Calculated properties

Calculations on rocksalt barium sulfide [#225] (+2% [110] uniaxial strain, lateral dimensions fixed) with PET-OMAD-S (machine-learned potential) yield a lowest Γ-point phonon frequency excluding acoustic modes (imaginary reported as negative) of 130.3 cm⁻¹.